BiSbAs2 (R3m) was studied in r2SCAN+D3(BJ) (remark: doubtful), where its Fermi-surface average of v$_F$ equals 4.924 10⁵ m/s. Zr2MoPd (Fm-3m) was studied in r2SCAN (remark: doubtful), where its Fermi-surface average of v$_F$ equals 4.321 10⁵ m/s. Ba2SiGe (Amm2) was studied in r2SCAN (remark: doubtful), where its Fermi-surface average of v$_F$ equals 2.865 10⁵ m/s. Within PBEsol, Mg$_2$ZnIn (Cmmm, #65) (using the Mg$_2$AuIn cell parameters) (remark: doubtful) is found to have a Fermi-surface average of v$_F$ of 9.953 10⁵ m/s. HfAu$_2$Cu (P4/mmm, #123) (using the TaAu$_2$Cu cell parameters) was studied in r2SCAN (remark: doubtful), where its Fermi-surface average of v$_F$ equals 6.886 10⁵ m/s. NbWPd$_2$ (Pmmm, #47) was studied in HSE06 (remark: doubtful), where its Fermi-surface average of v$_F$ equals 5.968 10⁵ m/s. La$_3$Sn (Pm$\bar{3}$m, #221) was studied in WC (remark: doubtful), where its Fermi-surface average of v$_F$ equals 3.215 10⁵ m/s. Within TM, ZrAgZn$_2$ (P4/mmm, #123) (remark: doubtful) is found to have a Fermi-surface average of v$_F$ of 3.471 10⁵ m/s. Sr$_2$Cu (Fm$\bar{3}$m, #225) was studied in TM, where its Fermi-surface average of v$_F$ equals 3.585 10⁵ m/s. Within PBEsol, Ba$_2$IrCu (R3m, #160) ((0001) in-plane biaxial strain of +0.75%) (remark: doubtful) is found to have a Fermi-surface average of v$_F$ of 2.756 10⁵ m/s. Within PBEsol+SOC, CaPtAs (P$\bar{6}$m2, #187) (remark: doubtful) is found to have a Fermi-surface average of v$_F$ of 6.313 10⁵ m/s. Within PBEsol, Nb$_3$In (P4/mmm, #123) (remark: doubtful) is found to have a Fermi-surface average of v$_F$ of 3.229 10⁵ m/s and a c-axis Drude plasma frequency of 3.312 eV. L12 Pt$_3$Ag (Pm$\bar{3}$m, #221) (uniaxially strained by +1% along [110]) was studied in WC+SOC, where its Fermi-surface average of v$_F$ equals 3.596 10⁵ m/s. AgSb$_2$ (P$\bar{3}$m1, #164) was studied in HSE06 (remark: doubtful), where its Fermi-surface average of v$_F$ equals 9.092 10⁵ m/s. Within optPBE-vdW, Cu2InGa (P4/mmm) (remark: doubtful) is found to have a Fermi-surface average of v$_F$ of 9.161 10⁵ m/s. Within LDA, MgAg$_2$Sn (P4/mmm, #123) (remark: doubtful) is found to have a Fermi-surface average of v$_F$ of 10.64 10⁵ m/s. IrCu$_3$ (P$\bar{6}$m2, #187) was studied in HISS+SOC (remark: doubtful), where its Fermi-surface average of v$_F$ equals 6.478 10⁵ m/s. alpha-VIr (Cmmm, #65) (-1.5% strain along [100], no Poisson relaxation) was studied in revTPSS, where its Fermi-surface average of v$_F$ equals 2.904 10⁵ m/s. Within HSE06, ScAgZnAl (F$\bar{4}$3m, #216) ((001) in-plane biaxial strain of +1%) is found to have a Fermi-surface average of v$_F$ of 9.039 10⁵ m/s, a total energy per atom referenced to zero strain of 0.899 meV atom⁻¹ and an average in-plane normal stress (+ tensile, − compressive) of 0.563 GPa. hcp Ca (P63/mmc) was studied in TPSS, where its Fermi-surface average of v$_F$ equals 3.711 10⁵ m/s. Within LDA, BaRh$_2$Cd (R$\bar{3}$m, #166) (remark: doubtful) is found to have a Fermi-surface average of v$_F$ of 2.518 10⁵ m/s. ScZrRuAu (P4mm, #99) (using the ScZrRuRh cell parameters) was studied in r2SCAN (remark: doubtful), where its Fermi-surface average of v$_F$ equals 4.516 10⁵ m/s. Within HSE06, SrRhP (P-6m2) (remark: doubtful) is found to have a Fermi-surface average of v$_F$ of 4.071 10⁵ m/s. 4H-gold (initial structure: P63/mmc) was studied in GAM (remark: doubtful), where its Fermi-surface average of v$_F$ equals 13.63 10⁵ m/s and its total energy with respect to the face-centered cubic phase equals 2.59 meV atom⁻¹.